DFT results

We ran r²SCAN on Ca7LuPd8 (Pm-3m) and found that its net moment is 0.0 μB per atom. When ordered Cd0.5Zn0.5Sb (P212121, No. 19) is calculated with r2SCAN+rVV10, the net moment is 0.0 μB per atom. When La3Mg (I4/mmm, No. 139) is calculated with r²SCAN, the net moment is 0.0 μB per atom. We ran r²SCAN on DyZrPb (P4/nmm, No. 129) (remark: 4f moments left out; the magnetic order is undecided) and found that its net moment is 0.0 μB per atom.